Computed values

MoSi<sub>5</sub>C<sub>6</sub> in P3m1 by GFN1-xTB (tight binding) → mean atomic volume 11.7 Å^3/atom
radium aluminum indium telluride (RaAlInTe<sub>4</sub>) in I222, -1.2% uniaxial strain along [100] by HSEsol → calculated E<sub>g</sub> 1.84 eV